## Dy2VO5 (P21/c)
r²SCAN+U results
ρ_calc: 7.05 g/cm^3
formation energy with respect to competing phases: 41 meV per atom

## Zr4Rh7Ge6 (Im-3m)
r2SCAN results
ρ_calc: 9.32 g/cm^3
formation energy with respect to competing phases: -31 meV per atom
cohesive energy of the solid: 5.86 eV per atom
total DOS at the Fermi energy: 0.31 per eV per atom

## Rb3AuSn4 (Pmmn)
r²SCAN+rVV10 results
ρ_calc: 5.01 g/cm^3
formation energy with respect to competing phases: -31 meV per atom
cohesive energy of the solid: 2.87 eV per atom

## Ti2Nb3B6 (Cmmm)
r2SCAN results
ρ_calc: 6.34 g/cm^3
formation energy with respect to competing phases: 19 meV per atom
cohesive energy of the solid: 6.90 eV per atom
total DOS at the Fermi energy: 0.20 per eV per atom

## Ca8Fe3N8 (C2/m)
r2SCAN results
ρ_calc: 3.32 g/cm^3
formation energy with respect to competing phases: 7 meV per atom
cohesive energy of the solid: 4.55 eV per atom
total DOS at the Fermi energy: 0.12 per eV per atom

## Sb3AsTe6 (P21/m)
r²SCAN+D4 results
ρ_calc: 5.90 g/cm^3
formation energy with respect to competing phases: 39 meV per atom

## matlockite-type SrBrF (P4/nmm)
r2SCAN results
ρ_calc: 4.70 g/cm^3
formation energy with respect to competing phases: -60 meV per atom
cohesive energy of the solid: 4.72 eV per atom

## ZnSnBi2 (I-42d)
r²SCAN+rVV10 results
ρ_calc: 7.34 g/cm^3
formation energy with respect to competing phases: 76 meV per atom
cohesive energy of the solid: 2.48 eV per atom
total DOS at the Fermi energy: 0.05 per eV per atom

## YMgNi4 (F-43m)
r2SCAN results
ρ_calc: 6.92 g/cm^3
formation energy with respect to competing phases: -42 meV per atom
cohesive energy of the solid: 4.40 eV per atom
total DOS at the Fermi energy: 0.56 per eV per atom

## La5Ni6In11 (Cmmm)
r2SCAN results
ρ_calc: 7.94 g/cm^3
formation energy with respect to competing phases: -8 meV per atom
cohesive energy of the solid: 3.88 eV per atom
total DOS at the Fermi energy: 0.33 per eV per atom

## Zr3SiO8 (I-42m)
r²SCAN+rVV10 results
ρ_calc: 5.57 g/cm^3
formation energy with respect to competing phases: 38 meV per atom
cohesive energy of the solid: 7.40 eV per atom

## AgAsO2 (Pna21)
r2SCAN results
ρ_calc: 5.92 g/cm^3
formation energy with respect to competing phases: 73 meV per atom
cohesive energy of the solid: 3.72 eV per atom

## Bi5Ru2O12 (C2/m)
r2SCAN results
ρ_calc: 8.72 g/cm^3
formation energy with respect to competing phases: 19 meV per atom
cohesive energy of the solid: 4.27 eV per atom

## LaPd3Se4 (Pm-3n)
r²SCAN+rVV10 results
ρ_calc: 7.35 g/cm^3
formation energy with respect to competing phases: -1 meV per atom
cohesive energy of the solid: 4.53 eV per atom
total DOS at the Fermi energy: 0.41 per eV per atom

## ZnInGeAs3 (Cm)
r2SCAN results
ρ_calc: 5.39 g/cm^3
formation energy with respect to competing phases: 26 meV per atom
cohesive energy of the solid: 2.97 eV per atom
total DOS at the Fermi energy: 0.00 per eV per atom

## Na6TeO6 (R-3)
r2SCAN results
ρ_calc: 3.57 g/cm^3
formation energy with respect to competing phases: -31 meV per atom
cohesive energy of the solid: 3.63 eV per atom

## Nb4NiBi2 (I4/mcm)
r2SCAN results
ρ_calc: 10.12 g/cm^3
formation energy with respect to competing phases: 28 meV per atom
cohesive energy of the solid: 5.07 eV per atom
total DOS at the Fermi energy: 0.88 per eV per atom

## Sc4AsTe3 (P63/mmc)
r²SCAN+rVV10 results
ρ_calc: 5.53 g/cm^3
formation energy with respect to competing phases: 3 meV per atom
cohesive energy of the solid: 4.89 eV per atom
total DOS at the Fermi energy: 0.55 per eV per atom

## Ag3PTe2S2 (Pmn21)
r2SCAN results
ρ_calc: 5.56 g/cm^3
formation energy with respect to competing phases: 77 meV per atom
cohesive energy of the solid: 2.89 eV per atom

## cubic antiperovskite Ca3SbN
r2SCAN results
ρ_calc: 3.73 g/cm^3
formation energy with respect to competing phases: -130 meV per atom
cohesive energy of the solid: 4.02 eV per atom

## Ti3AsN (Cmcm)
r2SCAN results
ρ_calc: 5.83 g/cm^3
formation energy with respect to competing phases: -34 meV per atom
cohesive energy of the solid: 5.73 eV per atom
total DOS at the Fermi energy: 0.44 per eV per atom

## SrRh6As4 (P-6m2)
r2SCAN results
ρ_calc: 9.58 g/cm^3
formation energy with respect to competing phases: 15 meV per atom
cohesive energy of the solid: 4.85 eV per atom
total DOS at the Fermi energy: 0.48 per eV per atom

## TlYSe4 (P4/nbm)
r2SCAN results
ρ_calc: 6.22 g/cm^3
formation energy with respect to competing phases: 20 meV per atom
cohesive energy of the solid: 3.78 eV per atom

## CaCe(AsO4)2 (I-4m2)
r²SCAN+rVV10 results
ρ_calc: 4.73 g/cm^3
formation energy with respect to competing phases: -1 meV per atom
cohesive energy of the solid: 5.40 eV per atom

## SrSCl (Cmce)
r²SCAN+rVV10 results
ρ_calc: 3.33 g/cm^3
formation energy with respect to competing phases: 79 meV per atom
cohesive energy of the solid: 4.33 eV per atom

## VZn2 (Cmmm)
r²SCAN+rVV10 results
ρ_calc: 7.30 g/cm^3
formation energy with respect to competing phases: -17 meV per atom
cohesive energy of the solid: 2.88 eV per atom
total DOS at the Fermi energy: 0.30 per eV per atom

## ordered In0.25Ga0.75Te (P63mc)
r²SCAN+rVV10 results
ρ_calc: 5.47 g/cm^3
formation energy with respect to competing phases: 17 meV per atom
cohesive energy of the solid: 3.12 eV per atom

## CaNiPd3O8 (R-3m)
r2SCAN results
ρ_calc: 5.22 g/cm^3
formation energy with respect to competing phases: 31 meV per atom
cohesive energy of the solid: 4.28 eV per atom

## Tb2RhAl3 (R-3m)
r2SCAN results
ρ_calc: 7.28 g/cm^3
formation energy with respect to competing phases: 21 meV per atom
total DOS at the Fermi energy: 0.51 per eV per atom

## ScSe2 (C2/m)
r2SCAN results
ρ_calc: 4.59 g/cm^3
formation energy with respect to competing phases: 58 meV per atom
cohesive energy of the solid: 4.61 eV per atom

## L21 Co2MnGe
r2SCAN results
ρ_calc: 8.87 g/cm^3
formation energy with respect to competing phases: -44 meV per atom
cohesive energy of the solid: 4.41 eV per atom
total DOS at the Fermi energy: 0.31 per eV per atom

## Sr6GaN5 (P63/mcm)
r2SCAN results
ρ_calc: 4.41 g/cm^3
formation energy with respect to competing phases: -10 meV per atom
cohesive energy of the solid: 3.89 eV per atom